{"compound": "LiTiRhPb", "space_group": "F4̄3m", "method": "r2SCAN", "κ_l,avg (300 K) [W/(m·K)]": 6.436, "average lattice thermal conductivity of the isotopically pure crystal at room temperature [W/(m·K)]": 6.485}
{"compound": "FeGa₂Si", "space_group": "P6₃/mmc", "method": "PBEsol", "electronic DOS in a window of about ±0.2 eV centered on the Fermi energy [states/eV per atom]": 0.404}
{"compound": "NbRhSn", "space_group": "F4̄3m", "method": "PBEsol+SOC", "calculated E_g (direct) [eV]": 0.800}
{"compound": "Ag₃SbS₂TeSe", "space_group": "P1", "method": "PBEsol", "atomic volume [Å³ per atom]": 25.7}